Simulation summary

Crystal  Space group  Method  ρλ product along the least favorable axis [×10⁻¹⁶ Ω m²]
Ba5Se4Br  Immm, #71  r2SCAN+rVV10  51.8